We ran DFT-HSE06 on interstitial Au (Au_{i}) in InGaZnO4 glass (arithmetic mean over sites) (remark: this method failed its lab check; a learned potential made the glass) and found that its U_eff (q = +2) is -0.50 eV, its U_eff (q = +1) is 2.35 eV and its U_eff (q = 0) is -1.06 eV. When a Tl-on-Zr substitution (TlZr) in ZrO2 glass is calculated with DFT-HSE06 (remark: this method missed its lab check; a learned potential made the glass), the 1σ site-to-site variation in the vertical trap level above E_V, charge state change 0 to -1 is 0.43 eV, the 1σ site-to-site variation in the vertical trap level above E_V, charge state change -1 to 0 is 0.11 eV, the 1σ site-to-site variation in the vertical trap level above E_V, charge state change -1 to -2 is 0.30 eV, the 1σ site-to-site variation in the vertical trap level above E_V, charge state change -2 to -1 is 0.72 eV, the 1σ site-to-site variation in the vertical trap level above E_V, charge state change -2 to -3 is 0.67 eV and the 1σ site-to-site variation in the vertical trap level above E_V, charge state change -3 to -2 is 0.40 eV. When Te-Sb-Ge glass (23 at.% Sb and 21 at.% Ge, balance Te) is calculated with r2SCAN+rVV10 (remark: a learned potential made the glass), the harmonic vibrational heat capacity per unit mass at 500 K is 0.216 J/g·K and the harmonic vibrational heat capacity per unit mass at 600 K is 0.216 J/g·K. When interstitial Na (Na_{i}) in SrTiO3 glass (arithmetic mean over sites) is calculated with DFT-HSE06 (remark: this method missed its lab check; a learned potential made the glass; only 2 of 6 sites gave a value), the E_t − E_V, vertical transition 0 → +1 is 2.83 eV and the unrelaxed charge transition level, energy below E_CBM, 0 → +1 in the 0 geometry is 2.07 eV. We ran r2SCAN+rVV10 on SiMgON glass (32.2 at.% Si, 11.9 at.% Mg, 15.1 at.% O and 40.8 at.% N) (remark: a learned potential made the glass) and found that its mean Born charge of Mg is 2.12 e, its mean Born charge of N is -2.36 e, its mean Born charge of O is -2.02 e and its mean Born charge of Si is 3.14 e. We ran r2SCAN+rVV10 on amorphous Zr50Te50 oxide (remark: a learned potential made the glass; this method failed its lab check; its conductivities tend to be low) and found that its Allen-Feldman thermal conductivity at 600 K is 0.763 W m⁻¹ K⁻¹. We ran r2SCAN+rVV10 on indium hafnium zinc tin oxide glass (In0.5Hf0.24Zn0.14Sn0.12O1.61) (remark: a learned potential made the glass) and found that its amorphous limit of thermal conductivity (Cahill–Pohl) at 300 K is 0.85 W m⁻¹ K⁻¹, its high-temperature k_min from the Cahill model is 0.94 W m⁻¹ K⁻¹, its longitudinal sound velocity is 4.70 km s⁻¹ and its transverse sound velocity is 2.30 km s⁻¹. We ran r2SCAN+rVV10 on SiAlBaYON glass (25.6 at.% Si, 7.8 at.% Al, 4.1 at.% Ba, 3.7 at.% Y, 31.1 at.% O and 27.6 at.% N) (remark: a learned potential made the glass) and found that its density is 3.487 g/cm³, its elastic modulus is 132.996 GPa, its cation coordination number (mean) is 4.683, its bond length averaged over all bonds is 2.016 Å and its E_form is -2.210 eV/atom. We ran r2SCAN+rVV10 on AsS3 glass (remark: a learned potential made the glass) and found that its harmonic vibrational heat capacity per unit mass at 500 K is 0.557 J/g·K and its harmonic vibrational heat capacity per unit mass at 600 K is 0.565 J/g·K. When HfBaAlON glass (27.1 at.% Hf, 7.6 at.% Ba, 5.2 at.% Al, 41.5 at.% O and 18.7 at.% N) is calculated with r2SCAN+rVV10 (remark: a learned potential made the glass), the mean Born charge of Al is 2.76 e, the mean Born charge of Ba is 2.86 e, the mean Born charge of Hf is 4.48 e, the mean Born charge of N is -2.97 e and the mean Born charge of O is -2.44 e. We ran DFT-r2SCAN on amorphous Si44Ta40La16 oxynitride with 9% N (remark: a learned potential made the glass) and found that its calculated gap with tail states is 3.384 eV. When amorphous Ge37As23Se40 is calculated with r2SCAN with HSE06's shift (remark: a learned potential made the glass), the refractive index n at λ = 1550 nm is 3.433.